Simulation summary

crystal, symmetry, case, method, remark, result
CsMnFeCl6, "P312, No. 149", -, WC, not the ground state; doubtful: the smearing may have much effect on the result, largest spin moment on one atom 4.468 μB
Mg2Cd3ZnS6, P2/m, -, r²SCAN, -, electron effective mass 0.23 electron masses
Pt2Pb3, "P-3m1, No. 164", -, HSE12s, -, lowest optical phonon at the zone centre (negative if imaginary) 45.92 cm⁻¹
MnFe2Al3, "Cmmm, No. 65", P = 8 GPa, GGA-PBEsol, -, density of states within about 0.2 eV of the Fermi level 0.904 states/eV per atom; spin polarisation near the Fermi level -65.00 %; largest spin moment on one atom 2.143 μB; magnetocrystalline anisotropy (positive for an easy axis) -0.013 meV/atom; magnetocrystalline anisotropy per volume (positive for an easy axis) -0.187 MJ/m³; orbital moment of the most magnetic element 0.033 μB
Cs3SF, "Pm-3m, No. 221", -, evGW@r²SCAN, -, computed smallest direct gap 4.508 eV
Ti2Pt2InSb, "I-42d, No. 122", ε_biax = -1.2% in the (001) plane, HSE, -, "computed smallest direct gap 1.317 eV; energy relative to the unstrained cell 4.008 meV/atom; mean in-plane stress, positive in tension -2.609 GPa"
Hf2TiTaO8, "C2/m, No. 12", -, PBEsol+DMFT, -, largest lasting moment of a d shell in the paramagnet 0.956 μB; largest instantaneous moment of a d shell 1.336 μB
W5Co, "Cmmm, No. 65", "ε_[100] = -0.75%, uniaxial", PBEsol+DMFT, -, largest lasting moment of a d shell in the paramagnet 1.015 μB; largest instantaneous moment of a d shell 1.658 μB; mass enhancement of the quasiparticles 2.083
TiAgAl3, "P3m1, No. 156", -, EAM (force field), -, volume 19.9 Å³ per atom
TiCo6Ge6, "P6/mmm, No. 191", "ε_[11-20] = -3%, uniaxial", GGA-PBEsol, -, "density of states within about 0.4 eV of the Fermi level 0.809 states/eV per atom; energy relative to the unstrained cell 10.60 meV/atom; uniaxial stress, positive in tension -9.093 GPa"
C6H16O14, "P-1, No. 2", ε_biax = -0.5% in the (001) plane, rVV10, -, longest distance from H to its first shell of neighbours 1.016 Å
Ru2CoAgAl6, "Amm2, No. 38", P = 15 GPa, HSE, -, density of states within about 0.2 eV of the Fermi level 0.255 states/eV per atom
NaAg2AlCl6, "R3, No. 146", ε_biax = +2.4% in the (10-10) plane, AM05, -, hole mass (harmonic mean over directions) 3.766 m_e
Ca4Ni4Si3Ge, "R3, No. 146", -, r²SCAN, -, density 3.988 g/cm³; mean distance to the nearest neighbour 2.451 Å; lattice constant a 8.670 Å; lattice constant c 10.59 Å; mean distance from the Ni site to its 3 nearest neighbours 2.213 Å
ScRuZn5, "P4/mmm, No. 123", using the ScRuAl5 cell parameters, WC, -, density of states within about 0.2 eV of the Fermi level 0.681 states/eV per atom
Y2IrPd3, R-3m, at 12 GPa, r²SCAN+SOC, -, volume 17.2 Å³ per atom
Pt5Pd2Zn, "I4/mmm, No. 139", -, HSE, -, computed band gap 0.00 eV
V4AuAlSi2, "P-6m2, No. 187", -, TPSS, -, density of states within about 0.2 eV of the Fermi level 0.789 states/eV per atom
BaFeS2O8, "P-3m1, No. 164", "ε_[0001] = -1.5%, uniaxial", r²SCAN0, -, magnetic moment 0.33 μB per atom
Sc2SnN, "P6_3/mmc, No. 194", -, GGA-PBEsol, -, formation energy -1.42 eV per atom
Zn2Pb5S5Se2, Cm, -, r²SCAN, -, computed band gap 1.11 eV
TiCrNi6, "Pmm2, No. 25", -, PET-OMat-S (machine-learned potential), -, bulk modulus 194 GPa
W3Mo3Pt2, "P-4m2, No. 115", -, HSE, doubtful: it includes the strain energy of another functional's geometry, formation energy 0.00 eV per atom
Ba3ScO, "Pm-3m, No. 221", -, GGA-PBEsol, -, Poisson's ratio (Hill average) 0.274; longitudinal speed of sound in a polycrystal 3.232 km/s; transverse speed of sound in a polycrystal 1.803 km/s; elastic Debye temperature 187.0 K